DFT results

| formula | symmetry | functional | result |
|---|---|---|---|
| Mg2CoSn2 | P21/m, no. 11 | r²SCAN | largest spin magnetic moment in an atom-centered sphere 0.39 μB |
| Sr6Sb3O2 | I4/mmm, no. 139 | r2SCAN+rVV10 | DOS(EF) (with SOC) 0.42 per eV per atom |
| Sr3MoO6 | P21/c | r2SCAN shifted to the HSE06 gap | refractive index extrapolated to infinite wavelength 2.08; clamped-ion dielectric permittivity ε(∞) 4.32; real refractive index (589 nm) 2.16; Δn(λ → ∞) 0.021; birefringence (λ = 589 nm) 0.025; constringence 18 |
| Cs3HI2 | P-3m1, no. 164 | r2SCAN+rVV10 | average Bader volume of Cs 42.6 Å³; average Bader volume of H 24.9 Å³; average Bader volume of I 62.2 Å³ |